Relaxed structures from a DFT study of these cases:
- an O vacancy with added S near the interface of SiO2 on Si(001) (model 2)
- an O vacancy near the interface of SiO2 on Si(001) (model 2)

They can include metastable forms and reference structures, such as a clean host or a free molecule. Learned potentials proposed many of the starting structures, and made any amorphous part.

A periodic cell (H6O83SSi167), relaxed in HSE06:
257
Lattice="12.1738 0 0 0 12.1738 0 0.0833 -0.0539 29.9199" pbc="T T T"
H 12.098 8.158 0.073
Si 9.049 6.94 0.233
Si 7.025 10.739 0.549
Si 4.11 5.249 0.687
O 7.835 7.918 0.695
Si 0.933 0.397 0.83
O 8.6 5.564 0.953
Si 10.054 3.003 1.111
O 3.889 6.796 1.091
Si 11.145 7.744 1.115
H 3.525 1.223 1.168
Si 4.913 1.751 1.245
Si 0.013 4.095 1.238
O 2.044 11.422 1.172
Si 10.911 11.631 1.279
O 2.985 9.094 1.909
Si 7.309 8.841 1.961
Si 6.152 0.043 2.226
Si 1.129 2.33 2.302
Si 8.735 4.584 2.255
Si 4.741 3.753 2.384
Si 3.543 7.649 2.437
Si 9.923 1.141 2.496
Si 12.045 6.063 2.484
Si 10.991 9.645 2.486
Si 2.513 10.557 2.475
Si 5.588 8.003 3.528
Si 7.931 0.654 3.648
Si 6.738 4.266 3.551
Si 9.027 9.185 3.635
Si 4.357 11.49 3.627
Si 2.955 2.998 3.683
Si 1.792 6.671 3.715
Si 10.27 5.453 3.84
Si 0.634 10.214 3.843
Si 11.649 1.808 3.881
Si 6.13 6.122 4.907
Si 3.678 1.159 4.979
Si 7.308 2.47 5
Si 4.938 9.712 5.033
Si 8.49 10.99 5.029
Si 2.39 4.83 5.055
Si 9.635 7.347 5.056
Si 0.047 12.101 5.135
Si 10.973 3.648 5.166
Si 1.221 8.422 5.18
Si 4.29 5.472 6.31
Si 1.894 0.558 6.418
Si 5.485 1.823 6.354
Si 9.112 3.026 6.43
Si 7.855 6.699 6.414
Si 11.498 7.881 6.44
Si 3.102 9.088 6.412
Si 6.704 10.356 6.415
Si 10.335 11.534 6.409
Si 0.618 4.265 6.49
Si 6.093 0.008 7.743
Si 4.883 3.654 7.716
Si 3.68 7.262 7.747
Si 9.738 1.187 7.763
Si 1.252 2.392 7.77
Si 8.502 4.866 7.766
Si 12.142 6.082 7.82
Si 7.279 8.526 7.774
Si 10.937 9.723 7.784
Si 2.48 10.916 7.775
Si 7.919 0.578 9.11
Si 11.586 1.771 9.112
Si 3.069 3.032 9.113
Si 6.69 4.24 9.123
Si 1.833 6.707 9.12
Si 5.463 7.908 9.132
Si 9.109 9.116 9.126
Si 0.62 10.327 9.113
Si 4.287 11.569 9.119
Si 10.319 5.453 9.154
Si 3.667 1.201 10.49
Si 7.287 2.381 10.463
Si 10.944 3.588 10.457
Si 2.442 4.866 10.453
Si 6.102 6.089 10.471
Si 9.726 7.31 10.484
Si 1.225 8.528 10.501
Si 4.864 9.751 10.48
Si 8.529 10.945 10.488
Si 12.196 12.13 10.505
Si 9.12 2.945 11.804
Si 0.6 4.238 11.779
Si 4.277 5.472 11.807
Si 7.913 6.721 11.844
Si 11.543 7.931 11.844
Si 6.69 10.366 11.823
Si 1.857 0.566 11.868
Si 5.483 1.785 11.864
Si 3.042 9.181 11.857
Si 10.368 11.505 11.866
Si 1.244 2.436 13.139
Si 8.503 4.807 13.073
Si 12.118 6.057 13.112
Si 3.691 7.327 13.123
Si 9.723 1.133 13.215
Si 4.899 3.65 13.172
Si 7.34 8.599 13.192
Si 10.981 9.718 13.306
Si 2.432 10.945 13.332
Si 6.037 12.118 13.252
Si 1.803 6.718 14.346
Si 10.273 5.402 14.447
Si 11.603 1.804 14.471
Si 3.074 3.034 14.497
Si 6.746 4.255 14.509
Si 5.515 7.957 14.493
Si 7.878 0.504 14.584
Si 9.12 9.169 14.663
Si 0.603 10.344 14.742
Si 4.269 11.495 14.731
Si 2.539 4.986 15.685
Si 7.412 2.43 15.828
Si 10.974 3.614 15.809
Si 6.354 6.196 15.783
Si 9.386 7.105 15.793
Si 3.671 1.273 15.947
Si 1.176 8.334 15.918
Si 12.152 0.128 16.016
Si 4.854 9.566 16.098
Si 8.482 10.969 16.142
O 7.869 6.654 16.389
Si 0.66 4.405 16.978
Si 4.228 6.028 17.005
Si 11.411 7.485 17.051
Si 5.575 1.991 17.169
Si 9.347 2.579 17.187
Si 10.104 0.233 17.252
Si 1.825 0.824 17.343
Si 3.208 8.208 17.264
Si 6.733 9.97 17.533
O 5.347 3.353 18.027
O 11.119 8.682 18.124
O 6.024 0.858 18.231
H 2.205 11.826 18.17
S 12.113 5.912 18.329
Si 1.52 2.894 18.501
O 9.093 3.344 18.636
Si 4.286 4.391 18.672
O 3 8.511 18.867
O 2.937 3.547 18.997
Si 6.035 11.633 19.021
O 8.863 7.86 19.297
Si 7.301 8.382 19.298
Si 10.199 8.769 19.44
O 6.302 7.096 19.461
O 9.688 10.28 19.509
Si 10.43 11.716 19.467
O 4.547 11.401 19.627
O 0.527 2.889 19.782
O 12.013 11.691 19.868
O 4.883 4.941 20.069
Si 8.906 3.254 20.245
O 7.088 11.761 20.249
Si 2.974 8.317 20.476
H 7.105 9.184 20.529
O 7.848 2.078 20.567
Si 5.418 6.36 20.622
O 9.653 0.299 20.666
O 11.106 8.522 20.726
O 2.308 0.025 20.767
O 10.344 2.969 20.916
Si 8.097 0.559 21.045
O 8.271 4.553 20.983
O 4.138 7.295 20.96
O 1.518 7.833 20.965
Si 3.641 11.281 20.954
Si 11.916 2.765 21.181
O 3.236 9.742 21.17
Si 0.736 12.114 21.164
Si 12.231 7.851 21.651
O 0.154 1.317 21.765
O 11.726 6.336 21.814
O 6.324 6.004 21.922
O 4.516 11.725 22.226
O 0.165 3.837 22.294
Si 7.359 4.809 22.311
O 0.646 10.992 22.291
H 7.905 0.376 22.485
O 6.599 3.443 22.765
Si 12.024 5.261 22.962
O 12.228 8.632 23.079
Si 12.212 10.188 23.529
O 8.262 5.239 23.591
O 4.981 1.569 23.738
O 1.153 5.775 23.743
Si 4.594 0.009 23.765
O 10.71 10.738 23.796
O 10.826 5.266 24.027
Si 6.113 2.65 24.092
O 3.148 11.914 24.438
Si 9.428 4.791 24.628
O 5.714 11.384 24.597
O 7.324 1.864 24.841
O 9.535 3.178 24.754
O 0.983 10.431 24.828
O 8.205 10.63 24.782
O 3.229 5.227 25.049
O 5.606 6.349 24.968
O 6.324 8.873 24.966
Si 9.724 11.091 25.028
O 5.463 3.736 25.081
O 9.652 0.534 25.224
Si 1.645 5.401 25.217
Si 6.721 10.389 25.347
Si 8.826 1.911 25.453
Si 4.74 5.096 25.511
Si 2.375 10.958 25.477
O 0.977 3.976 25.644
Si 6.043 7.596 25.894
O 3.31 9.706 25.89
O 9.201 5.467 26.085
O 1.26 6.62 26.214
O 10.308 10.184 26.23
O 2.898 2.421 26.588
O 7.369 7.238 26.742
Si 1.374 2.905 26.799
O 0.436 1.562 26.855
O 4.848 7.904 26.935
O 2.1 11.735 26.862
O 8.768 2.206 27.037
O 6.65 10.554 26.975
O 4.741 5.15 27.125
H 3.62 2.648 27.179
Si 8.273 6.021 27.29
Si 3.725 8.994 27.29
O 12.013 8.508 27.515
Si 1.083 7.434 27.602
Si 11.115 9.875 27.583
Si 0.886 0.223 27.683
O 7.304 4.806 27.774
O 2.42 8.295 27.932
O 11.983 11.212 27.872
O 5.425 2.912 28.104
O 1.159 3.695 28.175
Si 5.772 4.501 28.166
O 5.486 0.287 28.291
O 4.416 10.044 28.325
Si 5.824 10.864 28.362
O 9.282 0.151 28.532
O 9.135 6.585 28.545
Si 8.867 1.713 28.555
O 0.915 6.284 28.748
O 9.992 9.785 28.769
Si 5.852 1.666 29.061
O 1.277 0.713 29.179
O 7.444 1.805 29.307
Si 1.305 4.797 29.322
O 9.856 2.647 29.424
O 5.482 5.118 29.62
Si 9.39 11.085 29.605
O 2.866 4.74 29.797

A periodic cell (H6O83SSi167), relaxed in HSE06:
257
Lattice="12.1738 0 0 0 12.1738 0 0.0833 -0.0539 29.9199" pbc="T T T"
H 12.081 8.16 0.07
Si 9.035 6.948 0.238
Si 7.025 10.749 0.553
Si 4.093 5.252 0.679
O 7.82 7.927 0.696
Si 0.923 0.411 0.831
O 8.582 5.573 0.955
Si 10.04 3.014 1.116
O 3.861 6.798 1.085
Si 11.129 7.754 1.116
H 3.516 1.231 1.156
Si 4.903 1.759 1.238
Si 12.173 4.107 1.239
O 2.031 11.432 1.169
Si 10.902 11.645 1.281
O 2.968 9.103 1.905
Si 7.294 8.85 1.962
Si 6.14 0.054 2.225
Si 1.113 2.343 2.305
Si 8.717 4.594 2.259
Si 4.727 3.761 2.379
Si 3.523 7.655 2.43
Si 9.906 1.151 2.497
Si 12.027 6.073 2.486
Si 10.975 9.657 2.485
Si 2.499 10.567 2.471
Si 5.567 8.01 3.523
Si 6.72 4.277 3.554
Si 9.011 9.198 3.636
Si 4.341 11.501 3.623
Si 7.914 0.667 3.65
Si 2.94 3.01 3.681
Si 1.773 6.682 3.714
Si 10.251 5.466 3.842
Si 0.618 10.227 3.84
Si 11.629 1.822 3.884
Si 6.109 6.134 4.908
Si 3.66 1.17 4.977
Si 7.287 2.482 5.004
Si 4.917 9.72 5.026
Si 8.469 11.002 5.03
Si 2.37 4.841 5.053
Si 9.613 7.36 5.057
Si 0.027 12.113 5.132
Si 10.948 3.661 5.17
Si 1.198 8.434 5.176
Si 4.266 5.483 6.311
Si 1.873 0.572 6.415
Si 5.463 1.834 6.356
Si 9.087 3.043 6.438
Si 7.832 6.714 6.417
Si 11.475 7.897 6.437
Si 3.079 9.1 6.405
Si 6.679 10.364 6.411
Si 10.314 11.551 6.407
Si 0.596 4.279 6.489
Si 6.065 0.012 7.74
Si 4.854 3.664 7.719
Si 3.652 7.277 7.742
Si 9.719 1.203 7.767
Si 1.228 2.405 7.769
Si 8.47 4.883 7.774
Si 12.116 6.098 7.816
Si 7.253 8.542 7.779
Si 10.911 9.74 7.78
Si 2.453 10.927 7.766
Si 7.896 0.582 9.1
Si 11.567 1.79 9.121
Si 3.039 3.045 9.117
Si 6.653 4.259 9.132
Si 1.803 6.729 9.116
Si 5.431 7.925 9.129
Si 9.087 9.136 9.129
Si 0.592 10.348 9.106
Si 4.254 11.576 9.114
Si 10.294 5.471 9.154
Si 7.258 2.381 10.444
Si 2.409 4.888 10.447
Si 3.63 1.203 10.488
Si 10.926 3.614 10.462
Si 6.05 6.111 10.481
Si 9.698 7.327 10.484
Si 1.189 8.553 10.493
Si 4.827 9.762 10.481
Si 8.515 10.964 10.497
Si 12.176 12.144 10.511
Si 5.455 1.784 11.841
Si 9.091 2.942 11.778
Si 0.58 4.278 11.791
Si 4.216 5.505 11.825
Si 7.877 6.734 11.832
Si 11.514 7.957 11.844
Si 6.662 10.379 11.808
Si 1.829 0.576 11.888
Si 2.995 9.204 11.858
Si 10.358 11.525 11.885
Si 8.445 4.793 13.029
Si 1.225 2.467 13.136
Si 4.858 3.648 13.132
Si 12.073 6.095 13.129
Si 9.722 1.169 13.222
Si 3.582 7.358 13.152
Si 7.295 8.611 13.177
Si 6.021 12.128 13.24
Si 10.951 9.727 13.325
Si 2.407 10.95 13.362
Si 10.202 5.406 14.389
Si 11.593 1.885 14.491
Si 3.064 3.043 14.486
Si 6.688 4.246 14.465
Si 1.705 6.772 14.451
Si 5.445 7.978 14.454
Si 7.866 0.526 14.562
Si 9.066 9.199 14.661
Si 4.273 11.502 14.74
Si 0.571 10.357 14.789
Si 2.52 4.989 15.676
Si 6.222 6.181 15.707
Si 9.204 7.074 15.689
Si 7.4 2.449 15.794
Si 10.962 3.714 15.841
Si 3.685 1.288 15.944
Si 12.155 0.184 16
Si 1.174 8.412 16.1
Si 4.897 9.575 16.11
Si 8.489 11.022 16.136
O 7.721 6.654 16.3
O 10.281 7.063 16.897
Si 0.711 4.391 17.027
Si 4.187 6.039 16.994
Si 10.1 0.335 17.204
Si 5.6 1.994 17.168
Si 9.328 2.634 17.153
Si 1.855 0.794 17.339
Si 3.261 8.252 17.305
Si 6.793 9.972 17.529
Si 11.678 7.522 17.602
O 5.425 3.384 17.997
H 2.239 11.767 18.122
O 6.03 0.867 18.248
Si 1.607 2.848 18.505
O 9.057 3.332 18.63
Si 4.347 4.404 18.643
S 0.402 5.86 18.572
O 10.355 10.153 18.849
O 3.063 8.531 18.917
O 3.031 3.511 18.966
Si 6.039 11.617 18.999
Si 7.458 8.422 19.329
Si 10.549 8.62 19.306
Si 10.618 11.678 19.311
O 9.039 7.995 19.386
O 6.482 7.108 19.465
O 4.557 11.383 19.617
O 0.683 2.861 19.832
O 12.157 11.875 19.817
O 4.961 4.984 20.02
Si 8.977 3.133 20.234
O 7.074 11.671 20.243
Si 3.082 8.321 20.525
H 7.191 9.215 20.548
O 8.027 1.879 20.568
Si 5.55 6.376 20.59
O 9.677 12.004 20.589
O 11.322 8.684 20.721
O 2.397 0.056 20.835
O 10.444 2.793 20.799
Si 8.201 0.341 21.018
O 8.37 4.409 21.023
O 4.296 7.338 20.957
Si 3.71 11.285 20.983
O 1.653 7.791 21.06
Si 0.816 -0.006 21.184
Si 12 2.753 21.183
O 3.296 9.752 21.224
Si 0.17 7.906 21.695
O 11.726 6.427 21.834
O 0.261 1.351 21.855
O 6.439 5.964 21.883
O 0.642 10.993 22.245
O 4.616 11.724 22.237
O 0.104 3.901 22.258
Si 7.421 4.742 22.304
H 8.048 0.174 22.464
O 6.614 3.4 22.733
Si 12.015 5.317 22.955
O 0.14 8.663 23.132
Si 0.066 10.231 23.527
O 8.279 5.18 23.609
O 1.164 5.783 23.732
Si 4.64 0.01 23.778
O 5.001 1.575 23.765
O 10.729 10.752 23.789
O 10.832 5.314 24.037
Si 6.144 2.649 24.088
O 3.185 11.918 24.427
Si 9.458 4.783 24.648
O 5.748 11.402 24.637
O 7.371 1.879 24.825
O 9.607 3.174 24.777
O 0.993 10.518 24.826
O 8.233 10.631 24.795
O 5.599 6.369 24.944
O 3.241 5.209 25.029
O 6.345 8.882 24.97
Si 9.751 11.095 25.03
O 5.508 3.758 25.061
O 9.683 0.535 25.236
Si 1.659 5.4 25.204
Si 6.752 10.391 25.368
Si 8.865 1.916 25.458
Si 4.755 5.102 25.489
Si 2.399 10.991 25.482
O 0.982 3.98 25.631
Si 6.048 7.601 25.885
O 3.305 9.716 25.891
O 9.212 5.457 26.102
O 1.284 6.617 26.211
O 10.339 10.184 26.225
O 2.901 2.449 26.606
O 7.369 7.224 26.732
O 0.444 1.566 26.847
Si 1.371 2.917 26.796
O 4.853 7.913 26.924
O 2.136 11.767 26.869
O 8.775 2.213 27.04
O 6.68 10.545 26.996
O 4.756 5.159 27.104
H 3.62 2.668 27.202
Si 8.274 6.017 27.297
Si 3.731 9.001 27.286
O 12.028 8.509 27.51
Si 1.096 7.433 27.597
Si 11.137 9.879 27.583
Si 0.903 0.235 27.683
O 7.308 4.803 27.787
O 2.431 8.295 27.932
O 12.013 11.211 27.869
O 5.418 2.917 28.099
O 1.126 3.707 28.168
Si 5.769 4.506 28.161
O 5.49 0.289 28.284
O 4.425 10.047 28.321
Si 5.833 10.867 28.368
O 9.283 0.158 28.531
Si 8.865 1.72 28.558
O 9.128 6.595 28.55
O 0.915 6.291 28.747
O 10.007 9.796 28.765
Si 5.846 1.669 29.054
O 1.273 0.733 29.182
O 7.438 1.81 29.303
Si 1.291 4.801 29.319
O 9.847 2.657 29.429
O 5.464 5.128 29.61
Si 9.394 11.091 29.601
O 2.854 4.732 29.788
